At the DFT (r2SCAN) level, TiAl in I41/amd shows a 3d-projected local density of states at the Fermi level per eV per titanium atom of 0.65 and a 3p-projected local density of states at the Fermi level per eV per aluminum atom of 0.14. According to DFT (r2SCAN), Ba2AuAl4Ge3 in #115 has an interband contribution to ε2 at 3 eV of 17 and an interband contribution to ε2 at 5 eV of 6.5. According to DFT (r2SCAN), Hf2TiZn5 in #139 has a ρλ along the worst axis of 40.8 ×10⁻¹⁶ Ω m². According to r²SCAN+rVV10, GaGeBr3 in #63 has a conduction-band density-of-states effective mass of 0.54 m0, a NC (300 K) of 9.9e+18 per cm³, an energy separation to the next conduction band of 0.29 eV, a mh* of 0.54 m0, a mdh* of 0.85 m0 and a Nv at 300 K of 2e+19 per cm³. At the DFT (r2SCAN) level, NbFe4Pt5 in #123 shows an E_form of -0.4 eV atom⁻¹. At the DFT (r2SCAN) level, BaCu10P4 in #12 shows an E_form of -0.3 eV atom⁻¹. At the DFT (r2SCAN) level, Y3Pt12Zn in #123 shows a shortest Pt–Pt distance of 2.73 Å, a minimum Pt–Zn interatomic distance of 2.73 Å and a minimum Y–Pt interatomic distance of 2.87 Å. At the r²SCAN+U level, Gd2MgCoO6 in #148 shows a volume of 11 Å³ per atom. According to r²SCAN+rVV10, RbK2Tl3Br6 in #12 has a 6p orbital population per Tl atom (occupied states) of 0.8, a 4p orbital population per Br atom (occupied states) of 5.6 and a Br 4p-band center vs. VBM (occupied states) of -1.32 eV. At the DFT (r2SCAN) level, Y6In2Ga in P-62m shows a volume of 29 Å³ per atom. At the r²SCAN+rVV10 level, C7H12Cl3CuNO in #2 shows an effective hole mass along the crystallographic c axis of 2.6 m0. According to r²SCAN+U+rVV10, KMnInBr4 in #11 has a total magnetic moment per atom of 0.0 μB per atom.